DFT results

xenotime YPO4 [I41/amd]; r2SCAN0 (remark: the highest polar mode's); zone-centre transverse optical phonon frequency: 1099 cm-1
FeGdO3 perovskite; PBE+U (remark: the highest polar mode's); zone-centre transverse optical phonon frequency: 508 cm-1
ilmenite-type CoO3Ti; r2SCAN+U (remark: the highest polar mode's); zone-centre transverse optical phonon frequency: 679 cm-1
spinel Cr2O4Zn; r2SCAN+U (remark: the highest polar mode's); zone-centre transverse optical phonon frequency: 608 cm-1
LiO8V3 [P2_1/m, No. 11]; DFT (r2SCAN) (remark: the highest polar mode's); zone-centre transverse optical phonon frequency: 1049 cm-1
orthorhombic YFeO3 [Pnma]; r2SCAN+D4 (remark: the highest polar mode's); zone-centre transverse optical phonon frequency: 549 cm-1
spinel Ga2O4Zn [Fd-3m, No. 227]; HSE06+D3 (remark: the highest polar mode's); zone-centre transverse optical phonon frequency: 577 cm-1
cubic F2Pb; DFT-PBE; zone-centre transverse optical phonon frequency: 93.9 cm-1 [lab value: zone-centre TO phonon = 102 cm⁻¹ (fluorite, infrared-active F1u mode)]